1. trigonal Ta$_{4}$W$_{4}$Mo (space group P$\bar{3}$m1): DFT (r2SCAN) formation enthalpy -0.14 eV/atom
2. zircon-type tantalum borate: PBE0 formation enthalpy -2.82 eV/atom
3. monoclinic ScCrO$_{2}$(OH)$_{2}$ (space group Cc): DFT (r2SCAN) formation enthalpy -2.35 eV/atom
4. γ-lithium aluminate: DFT (r2SCAN) formation enthalpy -2.96 eV/atom; vs measured: formation enthalpy = -1188.7 kJ/mol (γ, 298.15 K, solution calorimetry)